Computed values

Within r2SCAN, Rb$_4$I$_3$BrF$_4$ (Amm2, No. 38) is found to have a hole mass (harmonic mean over directions) of 1.301 m_e and an energy of mixing from RbIF and RbBrF in the I4/mmm structure of -6.225 meV/atom. La4BiAsSe2 (P2/m) was studied in PBEsol, where its density of states within about 0.4 eV of the Fermi level equals 0.449 states/eV per atom. A neutral B interstitial in Zr2Sn (I4/mcm) (24-atom cell) was studied in r2SCAN, where its density of states within about 0.4 eV of the Fermi level equals 0.554 states/eV per atom. ZrAgAl (I4mm) was studied in EAM (force field), where its elastic constant C44 equals 37.17 GPa, its Poisson's ratio (Hill average) equals 0.405, its longitudinal speed of sound in a polycrystal equals 4.005 km/s, its transverse speed of sound in a polycrystal equals 1.599 km/s and its elastic Debye temperature equals 201.2 K. The (110) surface of Ta2Se3 (P21/m) (8.9 Å film) was studied in GAM, where its ionization potential equals 3.6 eV. An Ag dopant on a Cu site (AgCu) (next to 8 Cu) in Pd$_3$Cu$_4$ (R$\bar{3}$, No. 148) (site fraction 1/16) was studied in GAM, where its substitution energy equals 0.1 eV. Within EAM (force field), Pd$_4$Pt$_2$CoAl$_2$ (Cm, No. 8) (remark: doubtful: it relaxed to a cell whose proportions differ from the given one's by over 8%) is found to have an elastic Debye temperature of 306.2 K. Within PBEsol, Hf$_2$Ir$_2$Co$_2$ZnIn (P$\bar{4}$m2, No. 115) is found to have a density of 14.36 g/cm³, a mean distance to the nearest neighbour of 2.677 Å, a mean distance from In to its 8 nearest neighbours of 2.722 Å and a mean distance from Zn to its 8 nearest neighbours of 2.664 Å. A neutral vanadium vacancy (Vac$_{V}$) in VNiP (P$\bar{6}$2m, No. 189) (supercell of 27 atoms) was studied in r2SCAN, where its mean outward shift of the defect site's first shell of neighbours equals -0.014 Å and its largest shift of a host atom equals 0.049 Å. A sheet of WMoSSe3 (P21/m) (2 layers) was studied in HISS, where its calculated band gap equals 2.0 eV. A neutral interstitial H atom (H$_{i}$) in Cd$_5$STe$_4$ (Cm, No. 8) (relative to the pure elements, supercell of 30 atoms) was studied in SevenNet-l3i5 (machine-learned potential), where its formation energy equals 0.6 eV. Rb$_2$NaMnH$_6$ (P$\bar{3}$m1, No. 164) was studied in TASK, where its largest spin moment on one atom equals 3.755 μB. the TiRuO$_3$(100) surface (P2$_1$/m, No. 11) (d$_{slab}$ = 10.4 Å) was studied in SOGGA, where its electron affinity equals 5.2 eV. Ca$_5$Pt$_2$ (C2/c, No. 15) was studied in SevenNet-l3i5 (machine-learned potential), where its volume equals 29 Å³ per atom. the V$_2$AuS$_4$(110) surface (Imm2, No. 44) (d$_{slab}$ = 6.1 Å) was studied in r2SCAN, where its work function equals 5.0 eV. Within r2SCAN, PtNiGa (P$\bar{1}$, No. 2) is found to have a lattice constant a of 3.772 Å, a lattice constant b of 4.525 Å, a lattice constant c of 5.262 Å, a density of 13.51 g/cm³, a mean distance to the nearest neighbour of 2.553 Å and a mean distance from Ni to its 12 nearest neighbours of 2.654 Å.